Computed values

[DFT-HSE06] InAl3As4 (P-43m), substitutional Ti impurity at the In site, chemically ordered alloy (remark: this method missed its lab check on levels): zero-phonon energy for hole capture at a centre of charge -1 = 1.57 eV, lattice relaxation energy for hole capture by the -1 charge state = 0.14 eV, average phonon energy ⟨ħω⟩ for hole trapping at a defect of charge -1 = 36 meV, lower bound on the Huang–Rhys factor S for hole capture in charge state -1 = 3.8, classical barrier height Eb for nonradiative h⁺ capture at q = -1 = 3.75 eV, free-to-bound emission peak (radiative hole capture, initial q = -1) = 1.43 eV
[DD-RSH-CAM] Ga7AlAs8 (F-43m), Fe on Al's site, an ordered alloy (remark: this method missed its lab check on levels): ZPL (e⁻ capture at q = 0) = 1.29 eV, lattice relaxation energy for electron capture by the 0 charge state = 0.10 eV, emission peak energy for radiative electron capture in charge state 0 = 1.19 eV, 300 K emission peak width (FWHM) for capture of a CBM electron by the 0 charge state = 0.17 eV
[r2SCAN with HSE06 band edges + a polaron self-interaction correction] GaAl7N8 (Cm), Ba on Al's site, an ordered alloy, on the 2a site with 4 N neighbours at a mean 1.90 Å (remark: this method missed its lab check on levels): ZPL (e⁻ capture at q = 0) = 3.34 eV, lattice relaxation energy for electron capture by the 0 charge state = 0.72 eV, ⟨ħω⟩ (e⁻ capture, initial q = 0) = 67 meV, S (Huang–Rhys, lower bound) for e⁻ capture at q = 0 = 10.8, classical NMP barrier (e⁻ capture, initial charge state 0) = 2.37 eV, 300 K emission peak width (FWHM) for capture of a CBM electron by the 0 charge state = 0.56 eV
[r2SCAN with HSE06 band edges] ScAl7N8 (Cm), substitutional Re impurity at the Al site, ordered alloy, Wyckoff position 2a, coordinated by 4 N at an average distance of 1.91 Å: ZPL (e⁻ capture at q = +2) = 2.92 eV, lattice relaxation energy for electron capture by the +2 charge state = 0.60 eV, ⟨ħω⟩ (e⁻ capture, initial q = +2) = 81 meV, S (Huang–Rhys, lower bound) for e⁻ capture at q = +2 = 7.4, classical NMP barrier (e⁻ capture, initial charge state +2) = 2.23 eV, 300 K emission peak width (FWHM) for capture of a CBM electron by the +2 charge state = 0.54 eV
[r2SCAN with HSE06 band edges] zinc-blende ZnS (F-43m), interstitial B (remark: a lower state may be missing; an unsure finite-size correction): ZPL (e⁻ capture at q = +3) = 1.75 eV, lattice relaxation energy for electron capture by the +3 charge state = 0.44 eV, ⟨ħω⟩ (e⁻ capture, initial q = +3) = 28 meV, S (Huang–Rhys, lower bound) for e⁻ capture at q = +3 = 15.8, classical NMP barrier (e⁻ capture, initial charge state +3) = 0.96 eV, 300 K emission peak width (FWHM) for capture of a CBM electron by the +3 charge state = 0.37 eV
[DFT-HSE06] cubic SrTiO3 (Pm-3m), interstitial Pt (remark: a lower state may be missing; this method missed its lab check on levels): ZPL (e⁻ capture at q = +3) = 2.84 eV, lattice relaxation energy for electron capture by the +3 charge state = 1.02 eV, ⟨ħω⟩ (e⁻ capture, initial q = +3) = 78 meV, S (Huang–Rhys, lower bound) for e⁻ capture at q = +3 = 13.1, classical NMP barrier (e⁻ capture, initial charge state +3) = 0.81 eV, emission peak energy for radiative electron capture in charge state +3 = 1.82 eV
[DFT-HSE06] ZnTe (F-43m), Bi on Te's site (remark: not checked against measurements): ZPL (e⁻ capture at q = 0) = 1.76 eV, lattice relaxation energy for electron capture by the 0 charge state = 0.30 eV, ⟨ħω⟩ (e⁻ capture, initial q = 0) = 20 meV, S (Huang–Rhys, lower bound) for e⁻ capture at q = 0 = 14.7, classical NMP barrier (e⁻ capture, initial charge state 0) = 1.77 eV, emission peak energy for radiative electron capture in charge state 0 = 1.46 eV
[DD-RSH-CAM] CuAu-ordered GaAlAs2 (P-4m2), substitutional Fe impurity at the Al site, chemically ordered alloy (remark: this method missed its lab check on levels): ZPL (e⁻ capture at q = 0) = 1.41 eV